First-principles data

We ran LC-ωPBE-D3(BJ)/SMD//B3LYP-D4 on the aqueous cleavage of the Al-As bond of AlCl2(H2O)-AsH2 (a cluster model of AlAs) by OH⁻ (3 further explicit waters, etchant at 1 mol/L, hydrolysis) (remark: this method missed its lab check; the metal has fewer neighbors than in many solids, so may react far more easily than its film; the metal may hold too few waters; ωB97M-V's barriers on metals are below measured ones) and found that its Gibbs energy barrier at 25 °C (largest rise from the reactants or any minimum reached first) is 44.4 kJ/mol and its log10 of the Eyring rate per bond in s⁻¹ (25 °C, 1 mol/L of etchant) is 5.0. We ran ωB97M-V/C-PCM//B3LYP-D4 on the oxidation of the Si-Si bond of SiF-Si by H2O2 with HF in water, at a corner of a ten-atom silicon cage capped with H as on a (111) face (cluster model) (3 further explicit waters, etchant at 1 mol/L, its parts already together, multistep oxidation) (remark: this method missed its lab check) and found that its Gibbs energy barrier at 25 °C (largest rise from the reactants or any minimum reached first) is 99.3 kJ/mol and its log10 of the Eyring rate per bond in s⁻¹ (25 °C, 1 mol/L of preassociated etchant) is -4.6. When the aqueous cleavage of the Si-O bond of Si(CH3)(OH)2-OSiH3 (a cluster model of a low-k organosilicate) by H3PO4 (no further explicit waters, etchant at 1 mol/L, direct path with no adduct) is calculated with ωB97M-V/SMD//B3LYP-D4 (remark: this method missed its lab check), the Gibbs energy barrier at 25 °C (largest rise from the reactants or any minimum reached first) is 99.0 kJ/mol, the log10 of the Eyring rate per bond in s⁻¹ (25 °C, 1 mol/L of etchant) is -4.5 and the log10 of the second-order Eyring rate constant per bond in L mol⁻¹ s⁻¹ (25 °C, dilute limit) is -4.5. When the cleavage by HF with H3PO4 of the Si–N bond of Si(OSiH3)2(NH2)–NHSiH3, a silicon oxynitride cluster, in aqueous medium (3 further explicit waters, etchant at 1 mol/L, its parts already together, an alternative to the lowest path found, associative path) is calculated with LC-ωPBE-D3(BJ)/SMD//B3LYP-D4 (remark: this method missed its lab check; a structure keeps a stray imaginary mode; ωB97M-V's Si-N barriers are far below those from measured etch rates), the Gibbs energy barrier at 25 °C (largest rise from the reactants or any minimum reached first) is 80.2 kJ/mol.